When Ti(NMe2)4 adsorbed on bare W(110) (molecular adsorption, coverage 0.88 nm⁻²) is calculated with vdW-DF2 (remark: at best metastable, as a reacted form is lower in r2SCAN+rVV10), the closest bonding distance of adsorbate N to surface W is 2.34 angstrom.